Calculated properties

Compound, Case, Method, Remark, Result
gas-phase reaction Si(CH3)2(N(CH3)2)2 + cyclo[OSiH2OSiH2] → Si(CH3)2(N(CH3)2)(OSiH2OSiH2N(CH3)2), second reactant: a molecular model of a siloxane ring of two Si; surface modeled: silica, ωB97M-V//ωB97X-D3(BJ), not checked against measurements, ΔHr(T = 298 K) -163.7 kJ/mol; reaction free energy ΔG at 100 °C and 1 bar -104.3 kJ/mol; reaction free energy ΔG at 200 °C and 1 bar -87.4 kJ/mol; reaction free energy ΔG at 300 °C and 1 bar -70.5 kJ/mol; reaction free energy ΔG at 400 °C and 1 bar -53.5 kJ/mol
gas-phase reaction ZnMe(OiPr) → ZnMe(OH) + propene, -, r2SCAN-D4//PBE0-D3(BJ), not checked against measurements, 298 K reaction enthalpy 60.9 kJ/mol
ligand redistribution TaF5(g) + Al(C2H5)3(g) → Ta(C2H5)F4(g) + Al(C2H5)2F(g), -, r2SCAN-D4//ωB97X-D3(BJ), not checked against measurements, ΔHr(T = 298 K) -40.3 kJ/mol
the gas-phase silylation InF3 + SiH4 → In(SiH3)F2 + HF, -, ωB97M-V//ωB97X-D3(BJ), not checked against measurements, ΔHr(T = 298 K) -20.2 kJ/mol; reaction free energy ΔG at 100 °C and 1 bar -24.8 kJ/mol; reaction free energy ΔG at 200 °C and 1 bar -25.8 kJ/mol; reaction free energy ΔG at 300 °C and 1 bar -26.9 kJ/mol; reaction free energy ΔG at 400 °C and 1 bar -28.1 kJ/mol
gas-phase reaction TiCl3(O2CH) → TiHCl3 + CO2, -, ωB97M-V//PBE0-D3(BJ), not checked against measurements, 298 K reaction enthalpy 121.0 kJ/mol; Gibbs free energy of reaction at 298 K and 1 bar 77 kJ/mol; Gibbs free energy of reaction at 500 K and 1 bar 47 kJ/mol; Gibbs free energy of reaction at 700 K and 1 bar 16 kJ/mol
gas-phase reaction CH3N(CH3)CH2C(CH3)O → CH3N(CH2)CH3 + CH3CO, -, ωB97M(2)//PBE0-D3(BJ), not checked against measurements, ΔHr(T = 298 K) 312.1 kJ/mol
formation of Pt(SiH2CH3)(CH3)(CO)2 from Pt(CH3)2(CO)2 and SiH2 via gas-phase insertion, -, PBE0-D3(BJ)//ωB97X-D3(BJ), the same calculation in ωB97M-V missed its lab check on transition metals' reaction enthalpies, ΔHr(T = 298 K) -324.9 kJ/mol
ligand redistribution NbBr5(g) + AlH3(g) → NbHBr4(g) + AlH2Br(g), -, ωB97M-V//ωB97X-D3(BJ), not checked against measurements, ΔHr(T = 298 K) -75.7 kJ/mol; reaction free energy ΔG at 100 °C and 1 bar -86.0 kJ/mol; reaction free energy ΔG at 200 °C and 1 bar -88.9 kJ/mol; reaction free energy ΔG at 300 °C and 1 bar -91.8 kJ/mol; reaction free energy ΔG at 400 °C and 1 bar -94.6 kJ/mol